First-principles data

U-Ga compound U3Ga5 in Cmcm by DFT-r2SCAN => U 6d orbital occupancy per atom 2.8, occupied U 6d band center relative to the Fermi level -2.33 eV, U 5f orbital occupancy per atom 2.8, occupied U 5f band center relative to the Fermi level -0.61 eV, Ga 4s orbital occupancy per atom 1.0, occupied Ga 4s band center relative to the Fermi level -6.00 eV
strontium manganese zirconium sulfide (Sr2MnZrS5) in Cmc2_1 by DFT-r2SCAN => Mn 3d orbital occupancy per atom 5.3, centroid of the occupied Mn 3d PDOS (E_VBM = 0) -2.18 eV, Zr 4d orbital occupancy per atom 2.6, S 3p orbital occupancy per atom 5.1, centroid of the occupied S 3p PDOS (E_VBM = 0) -2.36 eV
V-W-Cr compound VWCr2 in F-43m by DFT-r2SCAN => V 3d orbital occupancy per atom 3.9, occupied V 3d band center relative to the Fermi level -1.62 eV, W 5d orbital occupancy per atom 5.1, occupied W 5d band center relative to the Fermi level -2.32 eV, Cr 3d orbital occupancy per atom 5.1, occupied Cr 3d band center relative to the Fermi level -1.94 eV
Pd-Au-Sn compound Pd2Au8Sn in C2/m by DFT-r2SCAN => Pd 4d orbital occupancy per atom 9.5, occupied Pd 4d band center relative to the Fermi level -2.18 eV, Au 5d orbital occupancy per atom 9.7, occupied Au 5d band center relative to the Fermi level -4.43 eV, Sn 5s orbital occupancy per atom 1.7, occupied Sn 5s band center relative to the Fermi level -7.49 eV
Cs2Mo3O9(SeO3) in P63 by DFT-r2SCAN => O 2p orbital occupancy per atom 4.8, centroid of the occupied O 2p PDOS (E_VBM = 0) -2.33 eV
gadolinium sulfide (GdS2) in P2_1/c by DFT-r2SCAN => Gd 5d orbital occupancy per atom 1.8, Gd 4f orbital occupancy per atom 7.1, centroid of the occupied Gd 4f PDOS (E_VBM = 0) -5.08 eV, S 3p orbital occupancy per atom 4.5, centroid of the occupied S 3p PDOS (E_VBM = 0) -3.08 eV
CeGe2O6 in C2/c by DFT-r2SCAN => Ge 4p orbital occupancy per atom 0.9, centroid of the occupied Ge 4p PDOS (E_VBM = 0) -3.48 eV, O 2p orbital occupancy per atom 4.9, centroid of the occupied O 2p PDOS (E_VBM = 0) -1.71 eV
C16H15ClN4O2 in P-1 by r²SCAN+rVV10 => N 2p orbital occupancy per atom 3.2, centroid of the occupied N 2p PDOS (E_VBM = 0) -5.32 eV, Cl 3p orbital occupancy per atom 5.1, centroid of the occupied Cl 3p PDOS (E_VBM = 0) -3.76 eV
Co7Al12 in P-1 by DFT-r2SCAN => Co 3d orbital occupancy per atom 8.1, occupied Co 3d band center relative to the Fermi level -1.83 eV, Al 3p orbital occupancy per atom 2.2, occupied Al 3p band center relative to the Fermi level -4.14 eV
ZnGe2F6 in C2/c by DFT-r2SCAN => Zn 3d orbital occupancy per atom 10, centroid of the occupied Zn 3d PDOS (E_VBM = 0) -4.05 eV, Ge 4s orbital occupancy per atom 1.7, centroid of the occupied Ge 4s PDOS (E_VBM = 0) -3.72 eV, Ge 4p orbital occupancy per atom 0.9, centroid of the occupied Ge 4p PDOS (E_VBM = 0) -3.46 eV
Cr4TiTe8 in P-3m1 by r²SCAN+rVV10 => Te 5p orbital occupancy per atom 4.4, occupied Te 5p band center relative to the Fermi level -3.03 eV
barium tin antimonide (BaSn4Sb2) in R-3m by r²SCAN+rVV10 => Sb 5s orbital occupancy per atom 1.7, occupied Sb 5s band center relative to the Fermi level -9.34 eV, Sb 5p orbital occupancy per atom 3.8, occupied Sb 5p band center relative to the Fermi level -2.65 eV
ordered PbBr1.5Cl0.5 in C2/m by r²SCAN+rVV10 => Pb 6s orbital occupancy per atom 2.0, centroid of the occupied Pb 6s PDOS (E_VBM = 0) -6.08 eV, Pb 6p orbital occupancy per atom 1.3, Br 4p orbital occupancy per atom 5.4, centroid of the occupied Br 4p PDOS (E_VBM = 0) -1.26 eV, Cl 3p orbital occupancy per atom 5.5
W-Mn-Pt compound WMnPt4 in P4/mmm by DFT-r2SCAN => W 5d orbital occupancy per atom 4.9, occupied W 5d band center relative to the Fermi level -3.48 eV, Mn 3d orbital occupancy per atom 5.5, occupied Mn 3d band center relative to the Fermi level -3.16 eV, Pt 5d orbital occupancy per atom 9.0, occupied Pt 5d band center relative to the Fermi level -3.68 eV
copper manganese iron telluride (CuMnFeTe3) in P2_1/m by r²SCAN+rVV10 => Cu 3d orbital occupancy per atom 9.7, occupied Cu 3d band center relative to the Fermi level -2.75 eV, Mn 3d orbital occupancy per atom 5.5, occupied Mn 3d band center relative to the Fermi level -3.12 eV, Fe 3d orbital occupancy per atom 6.7, occupied Fe 3d band center relative to the Fermi level -3.00 eV
barium tin telluride (BaSn2Te3) in Pmc2_1 by r²SCAN+rVV10 => Ba 5p orbital occupancy per atom 6.0, centroid of the occupied Ba 5p PDOS (E_VBM = 0) -13.53 eV, Sn 5s orbital occupancy per atom 1.9, centroid of the occupied Sn 5s PDOS (E_VBM = 0) -6.11 eV, Sn 5p orbital occupancy per atom 2.0, Te 5s orbital occupancy per atom 1.8